First-principles data

PBEsol on r²SCAN+rVV10 geometries run on perovskite phase of CaTiO3, (001) film at +1% biaxial strain, space group P1, pseudocubic axes a ≤ b (remark: not checked against measurements) finished: mean Born dynamical charge of calcium in the a direction = 2.47 e, mean calcium dynamical effective charge along the b axis = 2.43 e, avg. Ca Born effective charge (BEC, cc component) = 2.44 e, mean Born dynamical charge of titanium in the a direction = 6.66 e, mean titanium dynamical effective charge along the b axis = 6.73 e, avg. Ti Born effective charge (BEC, cc component) = 6.98 e